Calculated properties

Compound  Space group  System  Functional  Remark  Result
C1 Hf1  Fm3̄m  Fe at an interstitial site (Feᵢ)  r²SCAN  not checked against measurements  E_sol(Fe) vs. bulk Fe 6.23 eV
bare 4H-SiC(112̄0) with adsorbed HBr  -  coverage 0.93 per nm², reacted: split into Br (on Si) and H (on C), 1 Br-H bond opened  r2SCAN+rVV10  this method missed its lab check; other products may be lower  ΔE_ads, reactive, from the gas phase (exothermic < 0) -3.30 eV
cubic Dy₂O₃  -  Sc substituting for Dy (Sc_Dy), Wyckoff 8a site, 6-fold coordinated by O, mean neighbour distance 2.28 Å  r²SCAN  this charge state isn't settled  d_min(Sc–O), q = +1 2.08 Å; off-center displacement of Sc (charge state +1) 0.13 Å
product complex of the gas-phase reaction MoO2Br2 + Si(OH)3(Si(OH)3) → MoO2(Si(OH)3)Br + SiBr(OH)3  -  singlet; second reactant: a molecular model of an oxygen vacancy, which is an Si-Si bond; surface modeled: silica  ωB97M-V//ωB97X-D3(BJ)  not checked against measurements  H_rel (298 K, separated reactants as zero) -88.0 kJ/mol